La7YO12 (space group Pm) / PBEsol / Y₂O₃–La₂O₃ mixing energy (Pnma endmembers as reference): 21.93 meV/atom / hole eff. mass (directional harmonic avg.): 3.690 mₑ